{"formula": "monoclinic HfO2", "sg": "P21/c", "case": "Ba on Hf's site next to Nb on Hf's site, charge -2, spin 1/2, about C1 symmetry, nucleus: Ba with 7 O at 2.37 to 2.59 Å, part of the defect, 3.34 Å from the atom with the most spin", "xc": "DD-PBE0 on HSE06 geometries", "remark": "the sign means little, as η is near 1", "quadrupole coupling eQVzz/h of ¹³⁷Ba [MHz]": -86.0}